## Zn(N(CH3)2)(C2H5) adsorbed on Mo(110)
rev-vdW-DF2 results
remark: this method missed its lab check on binding energies
adsorption free energy in the harmonic approximation at 200 °C and 10 Pa: -1.34 eV
adsorption free energy in the harmonic approximation at 300 °C and 10 Pa: -1.08 eV
adsorption free energy in the harmonic approximation at 400 °C and 10 Pa: -0.81 eV

## adsorbed CH3 on Ru(10-15)
r²SCAN+rVV10//rev-vdW-DF2 results
remark: the same calculation in rev-vdW-DF2 missed its lab check on binding energies
adsorption free energy in the harmonic approximation at 200 °C and 10 Pa: -1.41 eV
adsorption free energy in the harmonic approximation at 300 °C and 10 Pa: -1.17 eV
adsorption free energy in the harmonic approximation at 400 °C and 10 Pa: -0.94 eV